DFT results

At the DFT-PBEsol level, Al4TiSnO10 (Amm2) shows an incompressibility of 185 GPa. According to DFT-PBEsol, PdCuGa2 (P4/mmm) has an incompressibility of 139 GPa. According to DFT-PBEsol, LiGdPtGe2 (I-4m2) has an incompressibility of 105 GPa. At the HISS level, Al2Si2SO5 (Cm) shows an incompressibility of 152 GPa. According to DFT-PBEsol, ZrNi3B (Pm-3m) has an incompressibility of 203 GPa. At the MACE-MPA-0 (machine-learned potential) level, Au5GaSb (P4/mmm) shows an incompressibility of 101 GPa. According to MACE-MPA-0 (machine-learned potential), TiVRuC (P-3m1) has an incompressibility of 218 GPa. At the PET-MAD-S 1.6 (machine-learned potential) level, Nb2WMo (P4mm) shows an incompressibility of 154 GPa.